Calculated properties

amorphous InGaZnO4 of low density (5.53 g/cm³), Zn atom (bonded to 4 O at 1.90 to 2.00 Å), defect-free, quenched sample 7; r2SCAN with semicore states (remark: such values missed their lab check; a learned potential made the glass); ⁶⁷Zn NQCC (C_Q) 25.2 MHz
amorphous multicomponent oxide with In, Ga and Zn cations in a mole ratio of 1:3:6, Zn atom (neighbours O at 1.85, 1.88 and 1.93 Å; nearest metal Zn at 2.81 Å; 2.71 Å from the defect) at interstitial H (charge +1; as a hydroxyl; nearest metals Ga at 2.4 Å, Zn at 2.6 Å, Zn at 2.7 Å, Zn at 2.8 Å and Ga at 3.2 Å); r²SCAN (remark: such values missed their lab check; a learned potential made the glass); ⁶⁷Zn NQCC (C_Q) 55.1 MHz; EFG asymmetry parameter η 0.28
amorphous In-Ga-Zn oxide (In:Ga:Zn = 1:1:2), Zn atom (bonded to 3 O; to 4 O without the defect; 2.53 Å from the defect) at an O vacancy (charge +2; the missing O was bonded to 1 In and 3 Zn; nearest metals In at 2.1 Å, Zn at 2.3 Å, Zn at 2.5 Å, Zn at 2.8 Å and Ga at 3.4 Å); HSE06 on r2SCAN geometries (remark: such values missed their lab check; a learned potential made the glass); ⁶⁷Zn NQCC (C_Q) 50.6 MHz
amorphous In-Ga-Zn oxide (In:Ga:Zn = 3:1:1), Zn atom (bonded to 4 O at 1.92 to 2.01 Å), defect-free, quenched sample 3; HSE06 on r2SCAN geometries (remark: such values missed their lab check; a learned potential made the glass; the sign means little, as η is near 1); ⁶⁷Zn NQCC (C_Q) -15.1 MHz
amorphous Ga-Zn oxide (Ga:Zn = 1:2), Zn atom (bonded to 4 O; 3.67 Å from the defect) at an O vacancy holding two H (charge +2; as one H on metal and a hydroxyl; the missing O was bonded to 2 Ga and 1 Zn; nearest metals Ga at 1.8 Å, Ga at 1.9 Å, Zn at 2.3 Å, Zn at 2.7 Å and Zn at 3.6 Å); LAK on r2SCAN geometries (remark: such values missed their lab check; a learned potential made the glass); ⁶⁷Zn NQCC (C_Q) -24.4 MHz
amorphous indium zinc oxide with an atomic In:Zn ratio of 1:3, Zn atom (with a share of the trapped electrons; neighbours O at 1.94 and 2.10 Å; nearest metal Zn at 2.40 Å; 4.4 Å from the defect) at an O vacancy holding one H (charge -1; as H on metal; the missing O was bonded to 2 In and 2 Zn; nearest metals Zn at 1.8 Å, In at 2.0 Å, In at 2.3 Å, Zn at 2.4 Å and Zn at 3.3 Å); HSE06 on r2SCAN geometries (remark: such values missed their lab check; a learned potential made the glass; it may ionize in a larger cell; metals trap two of the electrons, and in HSE06 such forms are almost never as stable as charge +1); ⁶⁷Zn NQCC (C_Q) 35.1 MHz; EFG asymmetry parameter η 0.89
amorphous indium zinc oxide with an atomic In:Zn ratio of 1:5, Zn atom (bonded to 4 O; 3.20 Å from the defect) at an O vacancy holding one H (charge +1; as H on metal; the missing O was bonded to 4 Zn; nearest metals Zn at 1.9 Å, Zn at 2.0 Å, Zn at 2.0 Å, Zn at 2.8 Å and Zn at 3.1 Å); r²SCAN (remark: such values missed their lab check; a learned potential made the glass); ⁶⁷Zn NQCC (C_Q) 16.7 MHz; EFG asymmetry parameter η 0.58
amorphous multicomponent oxide with In, Ga and Zn cations in a mole ratio of 1:1:4, Zn atom (bonded to 4 O at 1.92 to 2.05 Å), defect-free, quenched sample 3; r²SCAN (remark: such values missed their lab check; a learned potential made the glass); ⁶⁷Zn NQCC (C_Q) 15.7 MHz; EFG asymmetry parameter η 0.80
amorphous In-Ga-Zn oxide (In:Ga:Zn = 1:3:2), Zn atom (bonded to 5 O; 3.44 Å from the defect) at an O vacancy holding one H (charge -1; as H on metal; the missing O was bonded to 3 Ga; nearest metals Ga at 1.6 Å, Ga at 1.8 Å, Ga at 2.1 Å, Ga at 3.4 Å and Ga at 3.6 Å); HSE06 on r2SCAN geometries (remark: such values missed their lab check; a learned potential made the glass; metals trap two of the electrons, and in HSE06 such forms are almost never as stable as charge +1); ⁶⁷Zn NQCC (C_Q) -19.3 MHz
amorphous In-Ga-Zn oxide (In:Ga:Zn = 2:1:3), Zn atom (bonded to 4 O; 3.50 Å from the defect) (the lower in coupling of 2 such) at interstitial H (charge -1; as H on metal; nearest metals In at 1.8 Å, In at 2.5 Å, In at 2.9 Å, In at 3.2 Å and Zn at 3.3 Å); r²SCAN (remark: such values missed their lab check; a learned potential made the glass; usually not the lowest form at this charge; the sign means little, as η is near 1); ⁶⁷Zn NQCC (C_Q) 19.1 MHz; EFG asymmetry parameter η 0.96
amorphous multicomponent oxide with In, Ga and Zn cations in a mole ratio of 5:1:6, Zn atom (bonded to 4 O; 3.90 Å from the defect) at an O vacancy (charge 0; the missing O was bonded to 1 In and 3 Zn; nearest metals In at 1.5 Å, Zn at 1.8 Å, Zn at 1.9 Å, Zn at 2.6 Å and Zn at 3.0 Å); r²SCAN (remark: such values missed their lab check; a learned potential made the glass); ⁶⁷Zn NQCC (C_Q) 26.3 MHz; EFG asymmetry parameter η 0.50
amorphous In-Ga-Zn oxide (In:Ga:Zn = 2:3:1), Zn atom (bonded to 3 O; to 4 O without the defect; 2.47 Å from the defect) at an O vacancy holding two H (charge +2; as one H on metal and a hydroxyl; the missing O was bonded to 2 In, 1 Ga and 1 Zn; nearest metals Ga at 1.8 Å, In at 2.2 Å, Zn at 2.5 Å, In at 2.5 Å and In at 3.6 Å); HSE06 on r2SCAN geometries (remark: such values missed their lab check; a learned potential made the glass); ⁶⁷Zn NQCC (C_Q) 49.1 MHz
amorphous Ga-Zn oxide (Ga:Zn = 1:1), Zn atom (bonded to 4 O; 3.67 Å from the defect) at an O vacancy holding one H (charge -1; as H on metal; the missing O was bonded to 1 Ga and 3 Zn; nearest metals Ga at 1.5 Å, Zn at 1.7 Å, Zn at 1.8 Å, Zn at 2.0 Å and Ga at 3.3 Å); LAK on r2SCAN geometries (remark: such values missed their lab check; a learned potential made the glass; metals trap two of the electrons, and in HSE06 such forms are almost never as stable as charge +1; the sign means little, as η is near 1); ⁶⁷Zn NQCC (C_Q) -20.9 MHz